Calculated properties

## rhombohedral lanthanum aluminate [R-3c, #167], palladium diffusing interstitially, path: the lowest for long-range travel, charge +2
r2SCAN meta-GGA results
remark: rough, as the host's stress is far from linear; depends on the cell's size; not checked against measurements
lowest principal value of the elastic dipole difference, saddle point minus orientation-averaged ground state (positive = expansive): -9.8 eV
ΔP2 (ΔP1 ≤ ΔP2 ≤ ΔP3), principal values of the saddle-point elastic dipole minus the orientation-averaged ground-state dipole, positive = expansive: 3.0 eV
highest principal value of the activation elastic dipole tensor (saddle point minus orientation-averaged ground state, positive for expansion): 24.1 eV

## Pca2₁ Hf0.5Zr0.5O2 with an uncompensated oxygen-vacancy concentration of 1.56% of the O sublattice, (111)-oriented film at 0% epitaxial strain, biaxial, one Hf16Zr16O63 special quasirandom structure, uniform switching through the Pbcm phase, oxygen ions passing through the cation planes
r2SCAN meta-GGA results
remark: not checked against measurements
polarization switching barrier: 156.9 meV per formula unit
energy of the switched state referenced to the as-built state, dopants staying on the same sites: -0.1 meV per formula unit
spontaneous polarization Ps (half the switched charge along c): 67.9 μC/cm²

## Si0.5Ge0.5(100)-(2×1), with one H on each dimer atom, etch step (*Ge)(*Si)(*SiH)GeH + HCl(g) → (*Ge)(*Si)GeHCl + *SiH2 (HCl breaking the Ge-Si dimer bond), at the Ge that starts bonded to H at 1.54, Si at 2.40, Si at 2.46 and Ge at 2.44 Å, whose 2.46 Å bond breaks, 1.22 nm² cell
transition-state theory on HSE06-D3(BJ)//r2SCAN+rVV10 with a ωB97M-V cluster correction results
remark: r2SCAN+rVV10 missed its lab check on barriers; a lower path may exist; one random arrangement of the alloy
log10 reaction rate (s⁻¹ per free site, from gas, 1 Torr, 25 °C): -21.5
log10 reaction rate (s⁻¹ per free site, from gas, 1 Torr, 250 °C): -10.9
log10 reaction rate (s⁻¹ per free site, from gas, 1 Torr, 600 °C): -5.1
log₁₀ of the surface reaction rate constant k (s⁻¹) from the adsorbed state at 25 °C: -15.7
log₁₀ of the surface reaction rate constant k (s⁻¹) from the adsorbed state at 250 °C: -3.9

## reaction AlH2(iPr-amd)* → AlH(iPr-amd)* + H* on Al-terminated NiAl(100), iPr-amd: N,N'-diisopropylacetamidinate
rev-vdW-DF2 results
remark: this method missed its lab check; the barrier may be far too high, as the path may not begin at the reactant's lowest pose
activation energy (Ea) relative to the adsorbed reactant state: 0.57 eV
transition-state energy relative to the gas-phase reactant: -2.48 eV

## magnesium oxide (MgO) [Fm-3m, #225], point defect Zr_Mg, 1 × 10²⁰ cm⁻³ defects in the +1 charge state, 1 unpaired electron each, excluding scattering by free carriers
PBEsol (partly with r2SCAN force constants) + T-matrix and Boltzmann transport results
remark: the same calculation in r2SCAN missed its lab check on dopants that give free carriers; the defect's scattering is probably a little low; leaves out scattering by the defect's spin or reorientation; sensitive to a small gap between the defect's levels
average inverse phonon lifetime due to defects at 2 THz: 1.2 ns⁻¹
average inverse phonon lifetime due to defects at 3 THz: 7.1 ns⁻¹
average inverse phonon lifetime due to defects at 4 THz: 40 ns⁻¹
average inverse phonon lifetime due to defects at 6 THz: 170 ns⁻¹
average inverse phonon lifetime due to defects at 8 THz: 90 ns⁻¹
average inverse phonon lifetime due to defects at 12 THz: 170 ns⁻¹

## the reaction HCHO* → HCO* + H* on Ru(0001) precovered with 2.0 CH2CHCHCH2 per nm², 1.02 nm² cell
rev-vdW-DF2 results
remark: not checked against measurements; an adsorbed state may be short-lived
reaction energy with each species adsorbed separately: -0.32 eV

## cobalt (Co) [Fm-3m, #225], adsorbed H* on the (111) facet, non-reconstructed (332) vicinal, 11.3 Å terraces between close-packed type-B steps with triangular microfacets, H binding to 2 Co on the step edge and 1 at the step bottom, H–H spacing 7.3 Å along the step
DFT (PBEsol) results
μ(H): 0.0 μ_B

## 2H-aluminum nitride, B_Al–Zr_Al pair, charge 0, spin 1/2, about C1 symmetry, nucleus: N with 3 Al at 1.86 to 1.87 Å and 1 Zr at 2.11 Å, 2.11 Å from the atom with the most spin
HSE06 hybrid DFT results
¹⁴N isotropic hyperfine coupling constant: -1.50 MHz
¹⁴N dipolar HFCC A_dip (A∥ = A_iso + 2A_dip): 1.70 MHz
¹⁴N nuclear quadrupole coupling constant: -0.67 MHz
electric field gradient asymmetry parameter: 0.88
Voronoi atomic spin population ρ: 0.043 electrons
Np↑ − Np↓ in the atom's PAW sphere: 0.010 electrons

## P on Si's site with added H near the interface of nitrided SiO2 on the polar faces of 4H-SiC, 4H-SiC (0001) Si-face/SiO2 after nitridation, interface 1, 5.8 Å into the 4H-SiC
TASK results
remark: one site in one model; a metastable level in HSE06; the passivant doesn't stay bonded at the defect; the same calculation in HSE06 missed its lab check
(+2/+1) charge transition level above the VBM of 4H-SiC: 1.30 eV

## tetragonal strontium titanate, point defect V_Ti, total magnetic moment 1 μB for q = -3 and 0 μB for q = -4
HISS results
remark: one charge is never the lowest (negative U); depends on the cell's size; may include a distortion of the host itself; from an extrapolated curve; such values missed their lab check
energy released on relaxing charge state -3 from the equilibrium geometry of charge state -4 to its own: 1.68 eV
Huang–Rhys factor S for relaxation in charge state -3 from the geometry of charge state -4: 47

## the reaction AlCl2I* → AlCl2* + I* on Al-terminated D023-ZrAl3(110)
rev-vdW-DF2 results
remark: the saddle is mainly another motion than the bond's breaking
TS Al···I distance (bond cleavage): 2.76 Å
absolute value of the transition-state imaginary frequency, frozen slab: 12 cm⁻¹
Q_ads^TS (Bader, net): -1.19 e
ΔE_ZPE‡ for the forward reaction: 0.00 eV

## α-cristobalite SiO2(101) with 4.9 F per nm², N atom (bonded to 2 C and Si) of intact adsorbed SiMe2(NMe2)2, coverage 0.61 per nm²
PBEsol ΔSCF on r2SCAN+rVV10 geometries results
remark: not checked against measurements
N 1s core-level shift with respect to N bound to 2 C and Si in gaseous bis(dimethylamino)dimethylsilane: 1.17 eV

## SiHI3 on Si-terminated HfSi(210) (b < c < a setting)
rev-vdW-DF2 results
remark: an adsorbate has partly split; some starts fell apart, so it may be short-lived
shortest I–Hf bond length between adsorbate and surface: 2.95 Å
shortest Si-Si bond length at the adsorbate/surface interface: 2.42 Å
d_max(I-Si) within the adsorbate: 2.96 Å
silicon–hydrogen bond length in the adsorbate: 1.50 Å

## SiH2I2 adsorbed on fluorinated bixbyite In2O3(111) with 3.4 bridging F per nm², coverage 0.56 per nm², reacted: split into SiH2I (on O) and I (on In), 1 I-Si bond opened
RPBE-D3//r2SCAN+rVV10 results
remark: not checked against measurements; other products may be lower
reactive adsorption energy from the gas (negative if exothermic): -1.99 eV

## α-In2Se3-like In2S3 homobilayer in AcBbA BcCaB registry (bottom layer tetrahedral side up, top layer tetrahedral side down), εxx = εyy = -2%, atomic planes listed from the bottom, A/B/C for anions and a/b/c for cations
optB86b-vdW results
remark: not checked against measurements; a layer's own planes slip at some shifts, so it may keep its form only by symmetry
d_int (distance between the layers' facing atomic planes): 2.999 Å
change in electrostatic potential from the bottom vacuum to the top vacuum: 0.3 mV
wavenumber of the rigid-layer shear mode: 13.8 cm⁻¹
rigid-layer LBM frequency: 24.9 cm⁻¹
⟨φ⟩_top − ⟨φ⟩_bottom (layer averages of the electrostatic potential at the atoms): 0.3 mV

## AlSb [F-43m], interstitial Li at the intrinsic stacking fault on (111), charge +1
r2SCAN (VASP) results
Q_Bader(Li), lowest-energy fault site: 0.9 e
distance from Li to its nearest Al neighbour at the most energetically favourable site in the fault: 2.897 Å
Q_Bader(Li), far from the fault: 0.9 e
shortest Li–Sb bond length far from the fault: 2.718 Å